Calculated properties

We ran HISS on N on C's site near the interface of nitrided SiO2 on the polar faces of 4H-SiC (depth 3.8 Å into 4H-SiC measured from interface 1, the (0001) Si face of 4H-SiC facing nitrided SiO2) (remark: one site in one model; one charge is only metastable; the same calculation in HSE06 missed its lab check) and found that its (+1/0) charge transition level above the VBM of 4H-SiC is 3.89 eV.